First-principles data

Crystal & Space group & Functional & Electric field gradient V$_{zz}$ at Sr [×10²¹ V/m²] & Sr quadrupolar asymmetry parameter η$_Q$ & Absolute value of the nuclear quadrupole coupling constant of strontium [MHz] & Highest-frequency Sr NQR line [MHz] & Electric field gradient V$_{zz}$ at Ca [×10²¹ V/m²] & Ca quadrupolar asymmetry parameter η$_Q$ \\
\hline
tetragonal MgCa$_4$Sr$_4$ & I4/mmm & r2SCAN & 0.64 & 0.55 & 4.75 & 0.772 & -0.22 & 0.15 \\